DFT results

When Mg6Te5S (Pm, #6) is calculated with r2SCAN+D3(BJ) (remark: doubtful: it includes the strain energy of another functional's geometry), the ΔE_mix vs. R3m MgS and R3m MgTe is 26.97 meV atom⁻¹.